First-principles data

Be1 Se1 Te3 Zn3 in Pmm2, orthorhombic | DFT (PBEsol) | ΔEf -0.4 eV atom⁻¹
Al2 S2 Se2 Zn1 in P2, monoclinic | DFT (r2SCAN) (remark: doubtful) | reciprocal of the direction-averaged inverse hole effective mass 0.849 mₑ